Calculated properties

1. non-crystalline InGaZnO₄ formed by cooling at 3 kelvin per picosecond, O atom (bonded to 2 Ga and 2 Zn at 1.88 to 2.01 Å), defect-free quenched configuration #8: HSE06 on r2SCAN geometries (remark: such values missed their lab check; a learned potential made the glass) quadrupole coupling C_Q of ¹⁷O 2.90 MHz